Q: What does DFT (r2SCAN) give for a lead-on-aluminum substitution in Al3InAs4 in P-43m, #215 (ordered alloy)?
A: The nearest-neighbour Pb–As distance, charge state -1 is 2.83 Å and the displacement of Pb from the lattice site in charge state -1 is 0.18 Å.